Simulation summary

According to r2SCAN+rVV10, the (001) facet of Cs<sub>2</sub>WS<sub>4</sub> (cesium tungsten sulfide) (Pnma, #62) has a surface formation energy of 0.2 J m-2. According to DFT (r2SCAN), zircon-type ScAsO<sub>4</sub> (I4<sub>1</sub>/amd, #141) has a shear modulus μ of 77 GPa and an E-modulus of 199 GPa. According to the RPA on formation and cohesion (on r2SCAN's orbitals), the Y-Ni-Zn compound YNi<sub>6</sub>Zn<sub>6</sub> (Immm, #71) has a RPA cohesive energy of 3.11 eV per atom and an ACFDT-RPA formation energy of -0.31 eV per atom. At the r2SCAN+U level, Mg<sub>2</sub>FeO<sub>4</sub> (magnesium iron oxide) (Cmmm, #65) shows a volume of 10 Å³/atom. According to DFT (r2SCAN), HfFeGe (hafnium iron germanide) (P-62m, #189) (remark: the magnetic order is undecided) has a max. atomic moment of 2.30 μ_B, a net magnetization of 0.13 T, an abs((N_↑ − N_↓)/(N_↑ + N_↓)) at E<sub>F</sub> of 17 % and an energy by which FM order is favored over the best competing order of -72.5 meV per magnetic atom. At the DFT (r2SCAN) level, Ti5Pd4P4 (I4/m) shows a volume of 14 Å³/atom. In experiments on BaSnS3 (monoclinic), the density is 4.14 g/cm³ (experimental). According to hybrid DFT (HSE06), BaSnS<sub>3</sub> (barium tin sulfide) (Pnma, #62) has a calculated minimum vertical gap between the valence and conduction bands of 2.01 eV, a density of 4.73 g/cc and a ΔE vs. competing phases of 24 meV/atom. According to spin-polarised G0W0@HSE06 (with PBEsol+U's spin-orbit coupling added), Mg<sub>2</sub>VO<sub>3</sub> (magnesium vanadium oxide) (P-3m1, #164) (start: HSE06) has a SOC-corrected G₀W₀ bandgap (HSE06 starting point) of 3.85 eV, a conduction band edge spin splitting (HSE06+G0W0 with SOC) of 0.00 eV and a separation between the CBM and the lowest empty d state in spin-orbit-corrected one-shot GW starting from HSE06 of 1.25 eV.